Compound & Space group & Method & ΔE$_f$ [eV atom⁻¹] & measured \\
\hline
TlSnI3 & Cmcm & r2SCAN+rVV10 & -0.61 & - \\
cubic NaLiTe & #216 & r2SCAN+rVV10 & -1.09 & - \\
cubic perovskite SrIrO$_3$ & #221 & r2SCAN meta-GGA & -1.70 & - \\
cubic ZrAg$_2$Zn & #225 & r2SCAN meta-GGA & -0.08 & - \\
orthorhombic K$_2$SnGeH$_6$ & #26 & r2SCAN+rVV10 & -0.16 & - \\
LaNiGeH & P4/nmm & r2SCAN meta-GGA & -0.75 & - \\
MnGeTe2 & Pm & r2SCAN+rVV10 & -0.27 & - \\
AcOCl & P4/nmm & r2SCAN+rVV10 & -3.59 & - \\
rhombohedral CuNiCr$_2$O$_6$ & #146 & r2SCAN+U & -1.63 & - \\
hexagonal nickel hydride & #194 & r2SCAN meta-GGA & 0.00 & NiH (Fm-3m): formation enthalpy -4.4 kJ/mol \\
BiAlWO6 & P3 & r2SCAN+D4 & -2.37 & - \\
trigonal In$_3$AsSe$_3$ & #156 & r2SCAN+rVV10 & -0.56 & - \\